Computed values

N interface diffusion at the Cu(111) ∥ Ti(0001) CSL interface (matched at 4:3 surface cells, rotated by 30°, Ti strained by -0.6% and -0.6%) was studied in RPBE (remark: the same calculation in r2SCAN missed its lab check; an idealized interface; metastable, as the host can rebuild around the defect; the defect probably lies lower away from the interface), where its activation energy Q for diffusion parallel to [-101], incl. any defect formation equals 0.29 eV, its activation energy Q for diffusion parallel to [1-21], incl. any defect formation equals 0.29 eV, its activation energy in the easiest direction minus the bulk value equals -0.57 eV and its Q_gb,min − Q_bulk + E_seg equals -4.36 eV.
Au diffusion in bulk Ir was studied in RPBE (remark: the same calculation in r2SCAN missed its lab check), where its Q (formation + migration) equals 3.72 eV.
Ti diffusion along the (11-23)[1-100] symmetric tilt grain boundary in hcp Ru was studied in DFT (r2SCAN) (remark: this method missed its lab check), where its activation energy Q for diffusion parallel to [1-100], incl. any defect formation equals 2.66 eV.
Cu self-diffusion along the coincidence interface of Cu(111) with Ta-terminated trigonal Ta2N(0001) (matched at 13:9 surface cells, rotated by 13.9°, Ta2N strained by -1.2% and -1.2%) was studied in DFT (r2SCAN) (remark: this method missed its lab check; an idealized interface), where its activation energy Q for diffusion parallel to [-101], incl. any defect formation equals 1.44 eV, its activation energy Q for diffusion parallel to [1-21], incl. any defect formation equals 1.44 eV and its activation energy in the easiest direction minus the bulk value equals -0.53 eV.
O diffusion along the bcc Mo Σ3[1-10](111) STGB was studied in RPBE (remark: the same calculation in r2SCAN missed its lab check), where its activation energy Q for diffusion parallel to [1-10], incl. any defect formation equals 1.45 eV and its activation energy Q for diffusion parallel to [11-2], incl. any defect formation equals 1.45 eV.
Within DFT (r2SCAN), C diffusion along the Σ5(210)[001] STGB in fcc Ag (remark: this method missed its lab check) is found to have an activation energy Q for diffusion parallel to [001], incl. any defect formation of 0.31 eV, an activation energy Q for diffusion parallel to [1-20], incl. any defect formation of 0.41 eV, an activation energy in the easiest direction minus the bulk value of -0.53 eV and a Q_gb,min − Q_bulk + E_seg of -0.87 eV.
Within DFT (PBEsol), Mg transport along the coincidence interface of Cu(111) with TaN(0001) of WC type, N-terminated (matched at 4:3 surface cells, rotated by 30°, TaN strained by -0.6% and -0.6%) (remark: the same calculation in r2SCAN missed its lab check; an idealized interface) is found to have an activation energy Q for diffusion parallel to [-101], incl. any defect formation of 0.99 eV, an activation energy Q for diffusion parallel to [1-21], incl. any defect formation of 0.99 eV, an activation energy in the easiest direction minus the bulk value of -0.89 eV and a Q_gb,min − Q_bulk + E_seg of -1.97 eV.
Within RPBE, N diffusion along the coincidence interface of Ir(111) with N-terminated WC-type TaN(0001) (matched at 16:13 surface cells, rotated by 13.9°, TaN strained by 2.7% and 2.7%) (remark: the same calculation in r2SCAN missed its lab check; an idealized interface; some host atoms leave their sites in the lowest form) is found to have an activation energy Q for diffusion parallel to [-101], incl. any defect formation of 1.02 eV, an activation energy Q for diffusion parallel to [1-21], incl. any defect formation of 1.02 eV, an activation energy in the easiest direction minus the bulk value of -0.99 eV and a Q_gb,min − Q_bulk + E_seg of -2.48 eV.
Ga diffusion in Cu (bulk) was studied in DFT (PBEsol) (remark: the same calculation in r2SCAN missed its lab check), where its Q (formation + migration) equals 1.97 eV.
Within DFT (r2SCAN), Se diffusion along the coincidence interface of Rh(111) with Al-terminated α-Al2O3(0001) (matched at 3:1 surface cells, rotated by 30°, Al2O3 strained by -2.2% and -2.2%) (remark: this method missed its lab check; an idealized interface; the cell's two interfaces act on each other across the thin layer) is found to have an activation energy Q for diffusion parallel to [-101], incl. any defect formation of 1.81 eV, an activation energy Q for diffusion parallel to [1-21], incl. any defect formation of 1.81 eV, an activation energy in the easiest direction minus the bulk value of -0.81 eV and a Q_gb,min − Q_bulk + E_seg of -1.75 eV.
Within DFT (PBEsol), Ti diffusion along the Σ9 (221)[1-10] symmetric tilt grain boundary in fcc Rh (remark: the same calculation in r2SCAN missed its lab check) is found to have an activation energy Q for diffusion parallel to [1-10], incl. any defect formation of 2.37 eV, an activation energy Q for diffusion parallel to [11-4], incl. any defect formation of 2.72 eV, an activation energy in the easiest direction minus the bulk value of -1.70 eV and a Q_gb,min − Q_bulk + E_seg of -1.88 eV.